At the DFT (r2SCAN) level, the (100) surface plane of Ag2Cu3 (P4/mmm, tetragonal) (d_slab = 9.7 Å) shows a density of electronic states g(E) within roughly 0.2 eV on either side of the Fermi level of 0.314 states/eV per atom.

At the hybrid DFT (HSE06) level, ordered BaHf0.5Zr0.5Sn2O7 (C2, monoclinic) shows an orientationally averaged effective hole mass (harmonic average) of 2.020 m0 and a ΔH_mix relative to BaZrSn2O7 (C2) and BaHfSn2O7 (C2) of 0.120 meV per atom.

At the r2SCAN+D3(BJ)-ATM level, a neutral Te vacancy (site 4 of 5) in Hg7ZnTe8 (Amm2) (32-atom cell, from the pure elements) shows a formation energy E_f of 1.50 eV.

At the DFT-LDA level, Br5Na3Tl2 (C2/m, monoclinic) (remark: doubtful: it includes the strain energy of another functional's geometry) shows an enthalpy of formation of -1.40 eV/atom.

At the PET-MAD-S 1.6 (machine-learned potential) level, Cu3HfZr (Cmcm, orthorhombic) shows a bulk modulus K of 119 GPa.

According to PET-OMat-S (machine-learned potential), Mg5Ni (P4/mmm) has an elastic stiffness coefficient c44 of 36.78 GPa, a Hill-averaged Poisson ratio of 0.268, a longitudinal sound speed in the polycrystalline material of 5.381 km s⁻¹, a polycrystalline shear wave velocity of 3.031 km s⁻¹ and a Debye temperature derived from elastic moduli of 372.4 K.

According to DFT (PBEsol), Cl6CsLiTe (P312, trigonal) has an enthalpy of formation of -1.30 eV/atom.

At the DFT (r2SCAN) level, the (010) surface plane of AsCaZn (C2/m, monoclinic) (d_slab = 12.6 Å) shows an average nearest-neighbour interatomic distance of 2.644 angstrom, a vertical distance between the film's topmost and bottommost nuclei of 10.70 angstrom and a minimum nearest-neighbour distance of 2.412 angstrom.

According to DFT (r2SCAN), Se substituting for S in Y4SnN2S (P-6m2) (1 in 4) has a ΔE_sub of 0.71 eV.

According to DFT (r2SCAN), a substitutional arsenic impurity at the silicon site (site 2 of 2) in Ru5Si4Ti (P4/mmm, tetragonal) (sublattice concentration 1/16) has a cell parameter a of 2.954 angstrom, a lattice parameter c of 14.73 angstrom, a ⟨d_NN⟩ (dopant site, 8-fold coordination) of 2.569 angstrom and a relative variation of the volume per atom of 0.769 %.

According to SCAN+rVV10, ZrMoN (P4/nmm) (remark: doubtful: it includes the strain energy of another functional's geometry) has an enthalpy of formation of -1.35 eV/atom.

According to hybrid DFT (HSE06), O4SbTl (Cmmm, orthorhombic) has a calculated energy band gap of 1.04 eV.

At the hybrid DFT (HSE06) level, a neutral Ga vacancy (next to 10 Al and 2 Ga) in Ga5Al7 (C2/m) (36-atom cell) shows a density of electronic states g(E) within roughly 0.4 eV on either side of the Fermi level of 0.355 states/eV per atom.

According to MACE-MPA-0 (machine-learned potential), Mo6Nb (R-3, rhombohedral) has an enthalpy of formation of -0.05 eV/atom.

According to PET-OMAD-S (machine-learned potential), ordered Sc2LiAl1.5Ga0.5 (Amm2, orthorhombic) has an enthalpy of formation of -0.28 eV/atom.

At the DFT (r2SCAN) level, SrHfB2C2 (P-3m1) shows a volume per atom of 10.4 Å^3/atom.

At the BEEF-vdW level, BiLa3O3 (C2/m, monoclinic) (remark: doubtful: it includes the strain energy of another functional's geometry) shows an enthalpy of formation of -2.84 eV/atom.

According to hybrid DFT (HSE06), a substitutional tellurium impurity at the bromine site in BrClHNa (Cm, monoclinic) (sublattice concentration 1/9) has a calculated widest gap in the density of states around E_F of 2.772 eV, a calculated highest occupied to lowest unoccupied eigenvalue gap of 1.838 eV, a cell spin magnetic moment of 1 Bohr magnetons and a maximum spin magnetic moment on a single atom of 0.606 Bohr magnetons.

According to hybrid DFT (HSE06), a neutral tungsten vacancy in N3Ti2W2 (I4/mmm, tetragonal) (pure-element reservoirs, 35-atom supercell) (remark: doubtful: it includes the strain energy of another functional's geometry) has a formation energy E_f of 0.74 eV.

At the r2SCAN-L level, a substitutional selenium impurity at the sulfur site (site 3 of 8) in NbS4W (R3m, rhombohedral) (sublattice concentration 1/24) (remark: doubtful: it includes the strain energy of another functional's geometry) shows a ΔE_sub of 0.47 eV.

At the DFT (r2SCAN) level, a substitutional gold impurity at the antimony site in chalcostibite CuS2Sb (Pnma, orthorhombic) (sublattice concentration 1/8) shows a cell parameter a of 6.107 angstrom, a b-axis lattice constant of 3.767 angstrom, a lattice parameter c of 14.71 angstrom, a ⟨d_NN⟩ (dopant site, 3-fold coordination) of 2.366 angstrom and a relative variation of the volume per atom of 0.701 %.

At the DFT (r2SCAN) level, the (110) surface of Fe3Ni7 (C2/m) (13.4 Å film) shows a magnetic moment per atom of 1.44 μB per atom.

According to hybrid DFT (HSE06), a thin (100)-oriented layer of Al6Co2Ni3Pt (approximately 12 Å in thickness, {102}-oriented in the parent tetragonal frame, ruthenium in place of the outermost cobalt) has a density of electronic states g(E) within roughly 0.2 eV on either side of the Fermi level of 0.280 states/eV per atom, a spin polarisation of the electronic states near the Fermi level of -0.07 % and a maximum spin magnetic moment on a single atom of 1.356 Bohr magnetons.

According to hybrid DFT (HSE06), a substitutional copper impurity at the gold site in AuBa (Pnma, orthorhombic) (sublattice concentration 1/16) has a ΔE_sub of 1.29 eV.

At the HSE12s level, a substitutional bismuth impurity at the titanium site (site 1 of 2) in gamma-O5Ti3 (sublattice concentration 1/12) (remark: doubtful: the run may have ended in a false, metastable or unconverged electronic or spin state) shows a density of electronic states g(E) within roughly 0.4 eV on either side of the Fermi level of 0.222 states/eV per atom.

According to DFT (r2SCAN), the (100) surface of Cs2Rb2OAt2 (I4/mmm) (5.7 Å film) has a specific surface energy of 0.15 J/m².

According to DFT (PBEsol), a neutral bismuth vacancy in BiCl5Cs2 (I4mm, tetragonal) (pure-element reservoirs, 32-atom supercell) has a formation energy E_f of 4.61 eV.

According to SG4, ordered Mo0.25W0.75 (Fm-3m, cubic) has a bulk modulus K of 316 GPa.

At the BEEF-vdW level, a neutral molybdenum-on-silver antisite in AgMo7 (C2/m, monoclinic) (32-atom cell, Ag-rich growth conditions) (remark: doubtful: it includes the strain energy of another functional's geometry) shows a formation energy E_f of -2.57 eV.

According to DFT (PBEsol), Ti5Mn4Cu (P4/mmm) has a calculated energy band gap of 0.00 eV.

At the r2SCAN+D3(BJ) level, a sheet of SnSSe (C2/m) (1 layer) shows an orientationally averaged effective hole mass (harmonic average) of 0.414 m0.

According to DFT (PBEsol), Au3Cu (Pm-3m, cubic) has a cell parameter a of 3.975 angstrom. In experiments on Au3Cu (Pm-3m), a = 3.98 Å (cubic, ordered).